Computed values

[rev-vdW-DF2] H2O on Rh(211) in the presence of preadsorbed EtCp (1.7 ligands/nm²), slab cell with a surface area of 1.78 nm² (remark: this method missed its lab check on clean surfaces; the clean surface's cell may differ in width): change in adsorption energy from the clean surface (positive if weaker) = 0.05 eV
[rev-vdW-DF2] N2 on Cl-precovered Mo(110) (8.9 Cl/nm²), slab cell with a surface area of 1.12 nm² (remark: this method missed its lab check on clean surfaces; it binds differently on the clean surface): change in adsorption energy from the clean surface (positive if weaker) = 1.50 eV
[r²SCAN+rVV10//rev-vdW-DF2] HCOOH on the cymene-covered Ru(0001) surface (0.6 cymene nm⁻²), 1.59 nm² cell, cymene: p-cymene (remark: the same calculation in rev-vdW-DF2 missed its lab check on clean surfaces; the clean surface's cell may differ in width): change in adsorption energy from the clean surface (positive if weaker) = 0.05 eV
[r²SCAN+rVV10//rev-vdW-DF2] Al(CH3)2Cl on CO-covered, Al-terminated RuAl(100) (CO coverage 11.2 nm⁻²), slab cell with a surface area of 1.07 nm² (remark: the same calculation in rev-vdW-DF2 missed its lab check on clean surfaces; it binds differently on the clean surface): change in adsorption energy from the clean surface (positive if weaker) = 1.61 eV